Simulation summary

non-crystalline HfO2 with 6.7 surface OH groups per square nanometer, (cyclopentadienyl)tris(dimethylamido)zirconium adsorbed on a full inhibitor layer of butanethiol (bound by BuSH + OH* → C4H9S* + H2O; 3.3 per nm²), less one molecule per cell,, 1.19 nm² surface unit cell
functional: r²SCAN+rVV10
remark: one patch of a glass that a learned potential made
d(N_ads–H_surf), shortest: 1.75 Å
z-position of the precursor Zr relative to the top heavy atom of the undisturbed layer: 1.6 Å
Q_Bader(adsorbate): 0.07 e

non-crystalline SiO2 with 4.1 surface OH groups per square nanometer, reaction O-H* + Cu(dmap)2 → O-Cu(dmap)* + Hdmap (Cu(dmap)2 = bis(1-dimethylamino-2-propoxo)copper), 1.45 nm² supercell, gas pressure 10 Pa
functional: transition-state theory on ωB97M-V//r²SCAN+rVV10
remark: r2SCAN+rVV10 missed its lab check on sticking probabilities; no saddle was found; one patch of a glass that a learned potential made; the slab has a lower form
log10 of the net turnover frequency in s⁻¹ at 150 °C, neglecting competing reactions: 3.4
log10 of the net turnover frequency in s⁻¹ at 250 °C, neglecting competing reactions: 4.1
log10 of the net turnover frequency in s⁻¹ at 350 °C, neglecting competing reactions: 4.1
log10 of the net turnover frequency in s⁻¹ at 450 °C, neglecting competing reactions: 4.1